Computed values

tetragonal zircon bismuth orthovanadate (I4$_{1}$/amd, tetragonal), native vanadium interstitial | HSE06 (remark: further charges may be stable) | E(5+/4+) - E$_{VBM}$: 1.10 eV | E$_{CBM}$ - E(5+/4+): 2.64 eV | E(4+/3+) - E$_{VBM}$: 1.63 eV | E$_{CBM}$ - E(4+/3+): 2.11 eV | E(3+/2+) - E$_{VBM}$: 2.53 eV | E$_{CBM}$ - E(3+/2+): 1.21 eV